Pt$_{4}$SiGe$_{3}$ in Pm, -1% (010) biaxial strain by MACE-MPA-0 (machine-learned potential) -> strain-induced change in total energy 1.677 meV/atom, mean in-plane stress σ$_{∥}$ (positive = tensile) -1.668 GPa
Cu$_{2}$PbPAs in P4mm by DFT-LDA -> density of states within about 0.2 eV of the Fermi energy 0.356 states/eV per atom
perovskite-type Mn$_{4}$C in Pm$\bar{3}$m by r²SCAN (remark: doubtful) -> ΔE$_{f}$ 0.1 eV/atom
MoTe$_{2}$, two-dimensional crystal by r2SCAN+SOC -> EA 3.7 eV
GaTaC$_{2}$ in P6$_{3}$mc by r²SCAN -> calculated direct band gap 1.409 eV
HfVS$_{4}$, two-dimensional crystal, ΔL/L$_{0}$ = +1.6% along the in-plane direction orthogonal to a shortest lattice vector, other dimensions clamped by GGA-PBEsol -> calculated energy band gap 0.0 eV
rhombohedral Ca$_{3}$SiO$_{5}$ by HSE06@PBE -> calculated energy band gap 4.8 eV
Bi$_{7}$Br$_{3}$ in C2/m by PBE+D3(BJ) -> mean distance d$_{avg}$ of the 6 nearest atoms from the Bi site 3.224 Å